Simulation summary

fluorinated monoclinic HfO2(-111) surface (18.3 F/nm²), C atom (bonded to H and 2 C; one of 3 alike) of intact adsorbed MgCp2, surface coverage 0.76 nm⁻² by PBEsol ΔSCF on r2SCAN+rVV10 geometries (remark: not checked against measurements; the surface is metastable, as it has a lower form; partly dissociated, with a bond stretched by over 18%; a bond of the surface opens; less sure, as electrons probably drifted into a level that the hole pulls down) -> C 1s XPS chemical shift vs. C bonded to H, 2 C and Mg in gaseous Cp2Mg 0.90 eV
clean α-Al2O3(0001), C atom (bonded to 2 H, N and C; 3.3 Å above the adsorbate-free surface's top heavy atom; one of 2 alike) of intact adsorbed Ta(NtBu)(NEt2)3, surface coverage 0.73 nm⁻² by HSE06 ΔSCF on r2SCAN+rVV10 geometries (remark: not checked against measurements; partly dissociated, with a bond stretched by over 18%) -> core-level C 1s binding-energy shift (relative to C bonded to 2 H, N and C in gaseous Ta(NtBu)(NEt2)3, a mean over 6 such atoms) -0.08 eV
amorphous SiO2 with 4.1 OH per nm², C atom (bonded to H, O and 2 C; one of 4 alike) of intact adsorbed Hf(OiPr)4, coverage 0.34 per nm² by HSE06 ΔSCF on r2SCAN+rVV10 geometries (remark: not checked against measurements; one small patch, and a learned potential made the glass; the surface is metastable, as it has a lower form; at best metastable, as a reacted form is lower) -> core-level C 1s binding-energy shift (relative to C bonded to H, O and 2 C in gaseous Hf(OiPr)4) -0.24 eV
Ru(0001)-(2×2) with 0.25 ML of O in hcp sites, C atom (in a molecule with no bond to the surface; bonded to 3 H and Si; C-Si 1.87 Å) of intact adsorbed SiMe3(OEt), surface coverage 0.99 nm⁻² by RPBE ΔSCF on r2SCAN+rVV10 geometries (remark: not checked against measurements) -> core-level C 1s binding-energy shift (relative to C bonded to 3 H and Si in gaseous SiMe3(OEt), 1.86 Å from its heavy neighbour, after adding the adsorbate-free surface's work function) -0.89 eV